Simulation summary

| crystal | system | functional | remark | smallest bond length d(O–Ti) [angstrom] | length of the longest oxygen–titanium bond [angstrom] | O–Si bond length to the adsorbate [angstrom] |
|---|---|---|---|---|---|---|
| bare anatase TiO2(101) | surface O atom (bonded to 2 Ti, and to Si of the adsorbate; 0.1 Å above the adsorbate-free surface's top heavy atom) beside reacted SiF4 (split into F3Si (on O and Ti) and F (on Ti)), coverage 0.86 per nm² | r2SCAN+rVV10 | other products may be lower | 2.03 | 2.13 | 1.60 |